Formula	Space group	Case	Functional	Remark	Result
monoclinic Hf4S	P2/c, No. 13	-	PET-OMat-S (machine-learned potential)	-	K0 108 GPa
tetragonal Fe2Al	I41/amd, No. 141	-	MEAM (force field)	-	volume 12.6 Å3/atom
AlNbC2	R-3m	(11-20) surface, 7.8 Å film	HSE06 hybrid DFT	doubtful: it includes the strain energy of another functional's geometry	surface energy 3.07 J m-2
tetragonal Y2HfN3	I4/mmm, No. 139	point defect Ta_Y, 1 in 10	r2SCAN meta-GGA	-	ΔE_sub 1.94 eV
PtCu	Pm-3m	-	r2SCAN meta-GGA	doubtful: the average over energy may be far from the value at the Fermi level itself, and can even change the other way	N(E) within ~0.4 eV of EF 1.146 states/eV per atom
monoclinic Cu8AgPd5In6Sn4	Pm, No. 6	-	GGA-PBEsol	doubtful: the cell and its end members may not have kept one structure	ΔE_mix vs. R3m Cu4Ag3In3Sn2 and R3m Cu4Pd3In3Sn2 -2.881 meV/atom
orthorhombic CdSiN2	Pna21, No. 33	(010)-oriented surface, 13.3 Å film	HSE06 hybrid DFT	-	IP 6.18 eV
orthorhombic TiMo5IrAg	Pmm2, No. 25	point defect Mg_Ag, 1 in 4	PET-OMAD-S (machine-learned potential)	-	ΔE_sub -0.55 eV
monoclinic Ag4Hf2S4TeSe	Cm, No. 8	-	HSE06 hybrid DFT	-	average distance d_avg from Se to the 6 nearest atoms 2.879 angstrom; average distance d_avg from Te to the 6 nearest atoms 2.994 angstrom
hexagonal LaRhSn	P-62m, No. 189	-	SevenNet-l3i5 (machine-learned potential)	-	volume 23.3 Å3/atom
Cr23C6	Fm-3m	Mn substituting for Cr (3-fold site), 1 in 23	r2SCAN meta-GGA	-	N(E) within ~0.4 eV of EF 0.810 states/eV per atom
hexagonal YNiZn4	P-6m2, No. 187	-	r2SCAN meta-GGA	-	a 5.126 angstrom; lattice parameter c 4.153 angstrom
orthorhombic K2PdS2	Pbam, No. 55	(100)-oriented surface, 6.8 Å film	r2SCAN meta-GGA	-	IP 2.74 eV
monoclinic Ca2Ru3O8	C2/m, No. 12	point defect Cu_i×, 26-atom cell	GGA-PBEsol	-	N(E) within ~0.4 eV of EF 0.614 states/eV per atom; spin polarization P close to the Fermi level -6.92 %; maximum site-projected spin moment 0.429 Bohr magnetons
orthorhombic VFePt2	Pmmn, No. 59	-	r2SCAN meta-GGA	doubtful	a 4.376 angstrom; lattice constant b 5.421 angstrom; lattice parameter c 4.739 angstrom; crystallographic density Dx 14.68 g/cc; mean distance to the closest neighbouring atom 2.675 angstrom; minimum interatomic distance 2.675 angstrom
2H-NbS2	P63/mmc	Si substituting for S, 1 in 16	HSE06 hybrid DFT	-	N(E) within ~0.4 eV of EF 0.352 states/eV per atom